ErFe2Al (P6_3/mmc, #194)
functional: r2SCAN
density: 7.91 g cm⁻³
ΔE vs. competing phases: 29 meV/atom
N(E$_{F}$): 0.77 per eV per atom